Computed values

At the r2SCAN meta-GGA level, the H<sub>i</sub>-H<sub>i</sub> associate in zinc-blende gallium(III) phosphide (space group F-43m) (charge 0, atom: P with 4 Ga at 2.35 to 2.39 Å, 2.8 Å from the defect) shows a ground-state Bader charge of P of -0.79 e and a Δq<sub>Bader</sub>(P) relative to the pristine bulk of 0.01 e.